PET-OMat-S (machine-learned potential) run on MgNb2Si2 [P4/mbm] finished: Hill-averaged shear modulus GH = 88.78 GPa, polycrystalline Young's modulus (Hill) = 221.0 GPa, single-crystal elastic constant C11 = 237.1 GPa, single-crystal elastic constant C12 = 93.62 GPa, single-crystal elastic constant C13 = 94.26 GPa, single-crystal elastic constant C33 = 261.0 GPa
PET-OMat-S (machine-learned potential) run on trigonal Sr3Mg2Cu2As4 (strontium magnesium copper arsenide) [P-3m1] finished: Hill-averaged shear modulus GH = 37.51 GPa, polycrystalline Young's modulus (Hill) = 90.63 GPa, single-crystal elastic constant C11 = 115.3 GPa, single-crystal elastic constant C12 = 31.35 GPa, single-crystal elastic constant C13 = 24.90 GPa, single-crystal elastic constant C33 = 80.99 GPa
HSE06 run on CaCdAl8O14 [C2] finished: Hill-averaged shear modulus GH = 50.26 GPa, polycrystalline Young's modulus (Hill) = 133.7 GPa, highest phonon frequency at q = 0 for the cell used in the calculation = 933.9 1/cm, mixing energy relative to CaAl4O7 and CdAl4O7 in the C2/c structure = 1.997 meV atom⁻¹, Hill-averaged Poisson ratio = 0.330, polycrystalline longitudinal sound velocity = 7.708 km/s
MACE-MPA-0 (machine-learned potential) run on rhombohedral SrNiSi2 (strontium nickel silicide) [R-3m] finished: Hill-averaged shear modulus GH = 52.19 GPa, polycrystalline Young's modulus (Hill) = 129.5 GPa, single-crystal elastic constant C11 = 198.8 GPa, single-crystal elastic constant C12 = 65.45 GPa, single-crystal elastic constant C13 = 35.44 GPa, single-crystal elastic constant C33 = 115.5 GPa
PBEsol run on Ti6PdSn [Pm-3] finished: Hill-averaged shear modulus GH = 57.85 GPa, polycrystalline Young's modulus (Hill) = 151.8 GPa, single-crystal elastic constant C11 = 231.6 GPa, single-crystal elastic constant C12 = 86.54 GPa, single-crystal elastic constant C44 = 49.70 GPa, Hill-averaged Poisson ratio = 0.312
PBEsol run on triclinic Mg2Hg4Te3Se3 [P1] finished: Hill-averaged shear modulus GH = 13.01 GPa, polycrystalline Young's modulus (Hill) = 35.51 GPa, highest phonon frequency at q = 0 for the cell used in the calculation = 283.8 1/cm, mixing energy relative to MgHg2Te3 and MgHg2Se3 in the Imm2 structure = 20.96 meV atom⁻¹, Hill-averaged Poisson ratio = 0.364, polycrystalline longitudinal sound velocity = 3.045 km/s
MACE-MPA-0+D3(BJ) (machine-learned potential) run on monoclinic Cs3TlIn2O6 (cesium thallium indium oxide) [C2/m] finished: Hill-averaged shear modulus GH = 36.81 GPa, polycrystalline Young's modulus (Hill) = 95.94 GPa, highest phonon frequency at q = 0 for the cell used in the calculation = 412.8 1/cm, mixing energy relative to CsTlO2 and CsInO2 in the R-3m structure = -6.048 meV atom⁻¹, Hill-averaged Poisson ratio = 0.303, polycrystalline longitudinal sound velocity = 4.237 km/s
MACE-MPA-0 (machine-learned potential) run on MgCd2Ti3Ru3Ir3 [Imm2] finished: Hill-averaged shear modulus GH = 67.56 GPa, polycrystalline Young's modulus (Hill) = 180.9 GPa, highest phonon frequency at q = 0 for the cell used in the calculation = 329.1 1/cm, mixing energy relative to MgTiRuIr and CdTiRuIr in the F-43m structure = -8.724 meV atom⁻¹, Hill-averaged Poisson ratio = 0.339, polycrystalline longitudinal sound velocity = 4.929 km/s
PET-OMAD-S (machine-learned potential) run on hexagonal intermetallic Cu3Ag3Al2 [P-62m] finished: Hill-averaged shear modulus GH = 51.61 GPa, polycrystalline Young's modulus (Hill) = 134.9 GPa, single-crystal elastic constant C11 = 186.7 GPa, single-crystal elastic constant C12 = 83.93 GPa, single-crystal elastic constant C13 = 78.23 GPa, single-crystal elastic constant C33 = 197.3 GPa
PBEsol run on Sr2AgP [R-3m] finished: Hill-averaged shear modulus GH = 16.24 GPa, polycrystalline Young's modulus (Hill) = 41.07 GPa, single-crystal elastic constant C11 = 58.59 GPa, single-crystal elastic constant C12 = 18.11 GPa, single-crystal elastic constant C13 = 20.98 GPa
SG4 run on Pt4SeS3 [I-42m] finished: Hill-averaged shear modulus GH = 28.50 GPa, polycrystalline Young's modulus (Hill) = 80.12 GPa, highest phonon frequency at q = 0 for the cell used in the calculation = 447.3 1/cm, mixing energy relative to PtS and PtSe in the P42/mmc structure = 16.60 meV atom⁻¹, Hill-averaged Poisson ratio = 0.406
PET-OMAD-S (machine-learned potential) run on L10 VPt finished: Hill-averaged shear modulus GH = 155.5 GPa, polycrystalline Young's modulus (Hill) = 387.5 GPa, single-crystal elastic constant C11 = 533.3 GPa, single-crystal elastic constant C12 = 79.38 GPa, single-crystal elastic constant C13 = 160.5 GPa, single-crystal elastic constant C33 = 422.6 GPa
GFN1-xTB (tight binding) run on Mo4S2Se5Te [P3m1] (remark: doubtful: it relaxed to a cell whose proportions differ from the given one's by over 8%) finished: Hill-averaged shear modulus GH = 21.75 GPa, polycrystalline Young's modulus (Hill) = 56.27 GPa, single-crystal elastic constant C11 = 82.00 GPa, single-crystal elastic constant C12 = 13.06 GPa, single-crystal elastic constant C13 = 32.45 GPa, single-crystal elastic constant C33 = 96.75 GPa
PBEsol run on monoclinic ZnSbO2I [P2_1/m] finished: Hill-averaged shear modulus GH = 18.96 GPa, polycrystalline Young's modulus (Hill) = 49.25 GPa, Hill-averaged Poisson ratio = 0.298, polycrystalline longitudinal sound velocity = 3.414 km/s, transverse sound velocity vt of the polycrystalline aggregate = 1.830 km/s
PET-OMAD-S (machine-learned potential) run on monoclinic AlIn3P4 (aluminum indium phosphide) [Cm] finished: Hill-averaged shear modulus GH = 31.63 GPa, polycrystalline Young's modulus (Hill) = 82.25 GPa, highest phonon frequency at q = 0 for the cell used in the calculation = 390.3 1/cm, mixing energy relative to InP and AlP in the P63mc structure = 13.25 meV atom⁻¹, Hill-averaged Poisson ratio = 0.300, Vickers hardness (empirical model) = 4.777 GPa
PET-MAD-S 1.6 (machine-learned potential) run on tetragonal Mg2Cd2ZnS5 (magnesium cadmium zinc sulfide) [I-4m2] finished: Hill-averaged shear modulus GH = 20.37 GPa, polycrystalline Young's modulus (Hill) = 55.08 GPa, single-crystal elastic constant C11 = 95.71 GPa, single-crystal elastic constant C12 = 34.00 GPa, single-crystal elastic constant C13 = 54.53 GPa, single-crystal elastic constant C33 = 79.99 GPa